Calculated properties

formula & case & method & remark & ¹¹⁵In C_Q [MHz] & quadrupolar asymmetry \\
\hline
amorphous InGaZnO4 (cooled at 270 K/ps) & In atom (with a share of the trapped electrons; neighbours O at 2.22, 2.32 and 2.34 Å; nearest metal Zn at 2.77 Å; 4.44 Å from the defect) at interstitial H (charge -1; as a hydroxyl; nearest metals Ga at 2.4 Å, In at 2.5 Å, Zn at 2.5 Å, In at 2.8 Å and In at 2.8 Å) & r2SCAN meta-GGA & such values missed their lab check, which had only other elements; a learned potential made the glass; metals trap two of the electrons, and in HSE06 such forms are almost never as stable as charge +1; includes a lasting rearrangement of the glass & -312 & 0.33 \\